Calculated properties

According to rev-vdW-DF2, free-standing 2H-WS₂ monolayer with an Mo interstitial inside the layer (remark: the same atoms are lower as another defect; not checked against measurements) has a binding energy of the free neutral atom to the sheet (positive if bound) of 1.71 eV.

According to HSE, gold adatom on a single layer of MoSi₂N₄ in vacuum, with no substrate (remark: not checked against measurements) has a binding energy of the free neutral atom to the sheet (positive if bound) of 0.05 eV.